Calculations on orthorhombic WRe (Cmmm) (ε_biax = +2% in the (100) plane, all other strains zero) with EAM (force field) yield a lowest zone-centre optic mode frequency (negative when imaginary) of 89.90 cm-1.
With DFT-LDA, we obtain for trigonal MgCdPI (P3m1) (under biaxial strain of +0.5% in the (0001) plane) a lowest zone-centre optic mode frequency (negative when imaginary) of 30.81 cm-1.
With GGA-PBE, we obtain for Hf2Si (R-3m) (on the lattice of Ti2Si) a lowest zone-centre optic mode frequency (negative when imaginary) of 166.7 cm-1.
With MACE-MPA-0+D3(BJ) (machine-learned potential), we obtain for trigonal MgZn3S4 (P3m1) (ε_biax = +3% in the (0001) plane, all other strains zero) a lowest zone-centre optic mode frequency (negative when imaginary) of 53.57 cm-1.
With r2SCAN meta-GGA, we obtain for CuPt-ordered InGaSb2 (R3m) a lowest zone-centre optic mode frequency (negative when imaginary) of 38.32 cm-1.
Calculations on CsCl-type AuMg (uniaxial strain ε = +3.6% along [001]) with PET-OMat-S (machine-learned potential) yield a lowest zone-centre optic mode frequency (negative when imaginary) of 182.4 cm-1.
Calculations on trigonal Si2CGe (P3m1) (uniaxial strain ε = -3.6% along [0001]) with DFT-LDA yield a lowest zone-centre optic mode frequency (negative when imaginary) of 96.02 cm-1.
Calculations on GaAlSb2 (R3m) (+2% biaxial strain in the (0001) plane) with DFT-LDA yield a lowest zone-centre optic mode frequency (negative when imaginary) of 47.21 cm-1.
Calculations on Zr2Mo2C3Si (P63mc) with PET-MAD-S 1.6 (machine-learned potential) yield a lowest zone-centre optic mode frequency (negative when imaginary) of 58.71 cm-1.
Calculations on tetragonal In2AsP (P-4m2) (uniaxial strain ε = -2% along [001]) with GGA-PBE yield a lowest zone-centre optic mode frequency (negative when imaginary) of 56.04 cm-1.
With DFT-LDA, we obtain for trigonal Cd2STe (P3m1) (under biaxial strain of +2% in the (0001) plane) a lowest zone-centre optic mode frequency (negative when imaginary) of 31.97 cm-1.
Calculations on monoclinic ScAlN2 (C2/m) (uniaxial strain ε = -3% along [001]) with GGA-PBEsol yield a lowest zone-centre optic mode frequency (negative when imaginary) of 223.9 cm-1 and a mean high-frequency relative permittivity of 8.096.